Simulation summary

According to r2SCAN, orthorhombic Ga6InAs5Sb2 (Imm2) (biaxial ε∥ = +2%, (001) plane) has a lattice parameter a of 4.226 Å, a b of 4.234 Å, a unit-cell edge length c of 40.29 Å, a density ρ of 5.303 g cm⁻³, an average nearest-neighbor distance of 2.540 Å and a minimum distance from As to its nearest neighbors of 2.502 Å.